Computed values

Crystal; Space group; Theory; Result
orthorhombic KB₃N₂H₁₂; Cmcm, no. 63; r²SCAN; "3p orbital population per K atom (occupied states) 6.0; mean energy of the filled potassium 3p states measured from the valence band edge -11.76 eV; 2p orbital population per B atom (occupied states) 2.3; mean energy of the filled boron 2p states measured from the valence band edge -1.53 eV; 2p orbital population per N atom (occupied states) 4.1; mean energy of the filled nitrogen 2p states measured from the valence band edge -4.93 eV"
trigonal TaNpNaO₆; P3̄1c, no. 163; r2SCAN+U; "2p orbital population per O atom (occupied states) 4.7; mean energy of the filled oxygen 2p states measured from the valence band edge -2.31 eV"
triclinic C₁₁H₁₆ClNO₂; P1̄, no. 2; r2SCAN+rVV10; "2p orbital population per C atom (occupied states) 2.8; mean energy of the filled carbon 2p states measured from the valence band edge -4.60 eV; 1s orbital population per H atom (occupied states) 0.7; mean energy of the filled hydrogen 1s states measured from the valence band edge -4.87 eV; 2p orbital population per O atom (occupied states) 4.6; mean energy of the filled oxygen 2p states measured from the valence band edge -3.45 eV"
tetragonal Ir₃FeSc₄; I4/mmm, no. 139; r²SCAN; "3d orbital population per Sc atom (occupied states) 1.9; occupied Sc 3d band centre relative to E_F -2.52 eV; 3d orbital population per Fe atom (occupied states) 6.8; occupied Fe 3d band centre relative to E_F -1.93 eV; 5d orbital population per Ir atom (occupied states) 8.1; occupied Ir 5d band centre relative to E_F -2.94 eV"
CoCrTe6; R-3; r²SCAN; "5p orbital population per Te atom (occupied states) 4.1; occupied Te 5p band centre relative to E_F -3.23 eV"
monoclinic HgKSbSe₃; P2₁/m, no. 11; r2SCAN+rVV10; "3p orbital population per K atom (occupied states) 6.0; mean energy of the filled potassium 3p states measured from the valence band edge -13.53 eV; 5d orbital population per Hg atom (occupied states) 10; mean energy of the filled mercury 5d states measured from the valence band edge -6.42 eV; 5s orbital population per Sb atom (occupied states) 1.9; mean energy of the filled antimony 5s states measured from the valence band edge -7.94 eV"
cubic ordered Mg₀.₇₅Zn₀.₂₅Se; P4̄3m, no. 215; r2SCAN+rVV10; "3d orbital population per Zn atom (occupied states) 10; mean energy of the filled zinc 3d states measured from the valence band edge -5.75 eV; 4p orbital population per Se atom (occupied states) 5.4; mean energy of the filled selenium 4p states measured from the valence band edge -1.57 eV"
tetragonal Ga₂In₂Zn; P4/mbm, no. 127; r²SCAN; "4s orbital population per Ga atom (occupied states) 1.3; occupied Ga 4s band centre relative to E_F -5.78 eV; 4p orbital population per Ga atom (occupied states) 2.2; occupied Ga 4p band centre relative to E_F -3.67 eV"